First-principles data

compound	space group	system	theory	remark	result
Li2SiS3	#36	-	DFT (r2SCAN)	-	longest Li–X distance (X = first-shell neighbor) 2.519 Å
AsH	Ama2	-	vdW-DF2	without LO-TO splitting	highest optical phonon frequency at Γ 2017 cm^-1
ZrTiNbAu	#99	-	AM05	doubtful	Fermi-surface average of vF 3.294 10⁵ m/s
K2Cd2OSe2	#12	-3% biaxial strain in the (010) plane	MS-PBEl	-	energy relative to the unstrained structure 8.262 meV per atom; mean biaxial stress (tension positive) -1.613 GPa
Nb3VZn2C2	#156	-	hybrid DFT (HSE06)	doubtful: it includes the strain energy of another functional's geometry	E_form -0.46 eV/atom
In3Ga2P4As	Imm2	-1.5% biaxial strain in the (001) plane	hybrid DFT (HSE06)	-	calculated direct band gap 1.393 eV; energy relative to the unstrained structure 3.831 meV per atom; mean biaxial stress (tension positive) -1.733 GPa
LiTaRuPb	#216	-	DFT (r2SCAN)	-	calculated density 12.68 g/cm³; mean NN distance 2.764 Å; a 6.382 Å; average Pb-site bond length (8 nearest neighbors) 2.764 Å
In4As3Sb	R3m	-1% biaxial strain in the (0001) plane	r2SCAN+SOC	-	volume per atom 29.7 Å³ per atom
Li2CdF6	Fm-3m	-	WC	-	E_form -1.59 eV/atom
V4GaAlN2	#187	-	PET-MAD-S 1.6 (machine-learned potential)	-	isotropic shear modulus μ (Hill approximation) 125.7 GPa; VRH-averaged elastic modulus E 311.0 GPa; elastic stiffness constant C11 317.6 GPa; elastic stiffness constant C12 89.26 GPa; elastic stiffness constant C13 142.0 GPa; elastic stiffness constant C33 435.0 GPa
NbRhIr2	P4/mmm	on the lattice of NbRhCo2	DFT (r2SCAN)	-	basal-plane ρλ 9.528 10⁻¹⁶ Ω m²; ρ0λ along c 10.14 10⁻¹⁶ Ω m²
ZrNbIn	#107	-	mBEEF	-	mean density of states in a window of roughly ±0.2 eV centred on EF 1.129 states/eV per atom; Fermi-surface average of vF 2.427 10⁵ m/s
Ag2AlGaS3Te	P1	-	WC	-	E_form -0.52 eV/atom
TbCuP2	I-4m2	-	DFT (r2SCAN)	-	volume per atom 17.6 Å³ per atom
ordered GeSe0.25Te0.75	#65	-	r2SCAN50	doubtful: the k-mesh, or the interpolation on it, may be too coarse	calculated direct band gap 1.651 eV
MgCdZn4Se6	#25	-	DFT (r2SCAN)	-	electron effective mass m* 0.14 m0
Cd4Mg2STe5	#156	-	PBE0-1/3	-	volume per atom 32.6 Å³ per atom
ordered AlP0.6As0.4	#8	at 2 GPa	DFT (LDA)	-	calculated band gap 1.32 eV
Y4TiAl5	#123	-	PET-OMat-S (machine-learned potential)	without LO-TO splitting	highest optical phonon frequency at Γ 309 cm^-1
Hf3Zr3As3P2N	#8	-	r2SCAN+SOC	-	mean density of states in a window of roughly ±0.4 eV centred on EF 0.167 states/eV per atom; mixing energy relative to HfZrAsP and HfZrAsN in the R3m structure 44.42 meV per atom
Pb3SnTe4	#123	-	hybrid DFT (HSE06)	-	calculated direct band gap 0.718 eV
double perovskite Ba2ScNbO6	-	-	HSE06+BSE	-	lowest direct exciton binding energy 0.520 eV; index of refraction at 589 nm (excitons included) 2.337
Ti3Co	#71	+4.5% shear strain between [100] and [001]	MEAM (force field)	doubtful: it relaxed to a cell whose proportions differ from the given one's by over 8%	lowest zone-center optical phonon frequency (negative if imaginary) 120.9 cm^-1
Ba2LaTaO6	R-3	+1.6% uniaxial strain along [1-100]	DFT (PBEsol)	doubtful: a reported test of magnetic order or of stability may not show what is said of it	energy relative to the unstrained structure 0.080 meV per atom